Simulation summary

crystal	space group	case	functional	remark	RPBE dissociative adsorption energy of H$_{2}$O (adjacent fragments) [eV]
rock-salt ZrC	Fm-3m	(100) surface	RPBE	on (100), O next to Zr, H to C	-0.63
Ti$_{3}$Al	P6$_{3}$/mmc	(0001) surface	RPBE	on (0001), O next to Ti, H to Al and Ti	-2.22
TaMnCo4	F-43m	(111) surface	RPBE	on the Mn side of (111), O next to Co and Mn, H to Co, Mn and Ta	-1.23
B2 YZn	Pm$\bar{3}$m	(110) surface	RPBE	on (110), O next to Y, H to Y and Zn	-1.89
Rh$_{7}$Sn$_{3}$	C2/m	(11$\bar{2}$) surface	RPBE	on (11−2), O next to Sn, H to Rh	0.36
Co$_{4}$Ni$_{5}$	I4/mmm	(301) surface	RPBE	on (301), O next to Co and Ni, H to Co	-0.29
Mg3Ag4Ga	R-3m	(01-18) surface	RPBE	on (01−18), nearest to Ag and Mg	-0.87
Ti$_{4}$MoC$_{5}$	I4/m	(001) surface	RPBE	on (001), O next to Ti, H to C	-0.06
Zr$_{3}$Cd$_{4}$	I4/mmm	(001) surface	RPBE	on the first side of (001), next to Cd	0.30